Calculated properties

Q: What does rev-vdW-DF2 give for C16H22Br6F2As2Sn in No. 2 (remark: doubtful: the cell isn't fully relaxed)?
A: The hole mass (harmonic mean over directions) is 3.135 m_e.

Task: estimate the rev-vdW-DF2 result for O1-NiO2 in P-3m1.
Answer: bulk modulus 74 GPa

Task: estimate the HSE06+D3 result for V2Se3SH2 in No. 6.
Answer: lattice constant a 5.499 Å, lattice constant b 3.177 Å, lattice constant c 6.860 Å, density 5.359 g/cm³ and mean distance to the nearest neighbour 2.133 Å

Task: estimate the HSE result for Mg2Cu2BiSb in P-4m2.
Answer: density of states within about 0.4 eV of the Fermi level 0.116 states/eV per atom, shear modulus (Hill average) 34.76 GPa, Young's modulus (Hill average) 88.48 GPa, elastic constant C11 117.5 GPa, elastic constant C12 28.31 GPa and elastic constant C13 49.05 GPa

Q: What does HSE06+D3 give for fcc Ar in Fm-3m (at 4 GPa)?
A: The mean electron mass is 0.48 m_e.
When Ar (solid, Fm-3m) at ambient pressure is measured, the electron mass is 0.5 m_e (from Wannier series of Xe impurity, impurity exciton spectra).

Task: estimate the r²SCAN result for NaAc2FeS6 in Fm-3m.
Answer: density 5.552 g/cm³, mean distance to the nearest neighbour 2.505 Å, lattice constant a 9.538 Å and mean distance from the S site to its first shell of neighbours 2.256 Å

Q: What does optPBE-vdW give for Ba4ZnAg2Al in No. 25 (Pmm2 order with 0% unlike pairs) (remark: doubtful: it includes the strain energy of another functional's geometry)?
A: The energy relative to the Pmm2 order with 50% unlike pairs is -10.22 meV/atom.

Task: estimate the PBEsol+D3(BJ) result for CuAs2O6 in No. 2.
Answer: largest spin moment on one atom 0.587 μB

Q: What does HSE give for SrLu2HfO6 in R-3 (+2% biaxial strain in the (0001) plane, other dimensions held)?
A: The calculated band gap is 5.34 eV.

Q: What does EAM (force field) give for Ta5Pd in No. 12?
A: The lowest optical phonon at the zone centre (negative if imaginary) is 71.11 cm⁻¹.

Task: estimate the PET-OMAD-S (machine-learned potential) result for NiAl3 (nickel trialuminide) in No. 47 (+0.8% biaxial strain in the (001) plane).
Answer: volume 13.9 Å³/atom

Q: What does MACE-MPA-0 (machine-learned potential) give for MoIr in No. 51?
A: The volume is 15.0 Å³/atom.

Task: estimate the r²SCAN result for Pb3GeO8 in P2 (-4.5% biaxial strain in the (001) plane, other dimensions held).
Answer: mean in-plane stress, positive in tension -19.18 GPa

Task: estimate the GGA-PBEsol result for KCoSe2 in No. 15 (remark: not the ground state).
Answer: net moment 0.00 μB/atom

Task: estimate the r²SCAN result for KIrSe2 in No. 166.
Answer: hole mass (harmonic mean over directions) 0.858 m_e, shear modulus (Hill average) 36.05 GPa, Young's modulus (Hill average) 91.00 GPa, elastic constant C11 152.8 GPa and elastic constant C12 44.79 GPa

Q: What does PBEsol+U give for a sheet of GdI3?
A: The net moment is 1.75 μB/atom.

Q: What does AK13 give for tetragonal hafnia (-0.8% uniaxial strain along [110])?
A: The mean electron mass is 0.92 m_e.

Q: What does mBEEF give for a two-dimensional (2D) nanosheet of C3NH5Br?
A: The electron affinity is 2.77 eV.

Task: estimate the rVV10 result for CS2 (carbon disulphide) in No. 64.
Answer: volume 24.6 Å³/atom

Task: estimate the GGA-PBEsol result for BaPtO3 in Cmcm (on the lattice of SrPtO3).
Answer: calculated smallest direct gap 0.626 eV

Q: What does SevenNet-0 (machine-learned potential) give for SrCd2As2 in No. 164 (+1.6% uniaxial strain along [0001], other dimensions held)?
A: The lowest optical phonon at the zone centre (negative if imaginary) is 50.83 cm⁻¹.

Task: estimate the TASK result for Ti2Sb2TeSe in No. 44.
Answer: density of states within about 0.2 eV of the Fermi level 0.184 states/eV per atom

Q: What does GGA-PBEsol give for ZrV2C2 in No. 166?
A: The density of states within about 0.2 eV of the Fermi level is 0.435 states/eV per atom.

Task: estimate the HSE result for Hg3Zn3S4Se2 in No. 156 (+0.75% uniaxial strain along [11-20]).
Answer: volume 24.1 Å³/atom

Task: estimate the GGA-PBEsol result for WNi5Al4 in P4/mmm (-1.5% biaxial strain in the (001) plane).
Answer: density of states within about 0.2 eV of the Fermi level 0.577 states/eV per atom and mean in-plane stress, positive in tension -2.845 GPa

Task: estimate the DFT-LDA result for cooperite (platinum monosulfide) (+1.5% biaxial strain in the (001) plane).
Answer: lowest optical phonon at the zone centre (negative if imaginary) 104.6 cm⁻¹

Task: estimate the vdW-DF-C09 result for NaGaTe2 in No. 115 (+0.5% biaxial strain in the (001) plane).
Answer: volume 34.3 Å³/atom

Q: What does MACE-MPA-0 (machine-learned potential) give for MnCoZn4 in Immm?
A: The lowest optical phonon at the zone centre (negative if imaginary) is 32.07 cm⁻¹.

Q: What does MACE-MPA-0 (machine-learned potential) give for DyCuOSe in P4/nmm (-1.5% biaxial strain in the (100) plane)?
A: The energy relative to the unstrained cell is 3.410 meV/atom and the mean in-plane stress, positive in tension is -2.228 GPa.

Task: estimate the HSE06+BSE result for NaSO4 in No. 2.
Answer: binding energy of the lowest direct exciton 4.413 eV, energy of the lowest bright exciton 5.659 eV and onset of strong absorption (10 per μm) 5.526 eV

Task: estimate the EAM (force field) result for CoPt6Ni5 in Immm (remark: without LO-TO splitting).
Answer: top optical phonon 245 cm-1

Q: What does OFR2 give for MgY2Pd3 in P4/mmm?
A: The energy of formation is -0.78 eV/atom.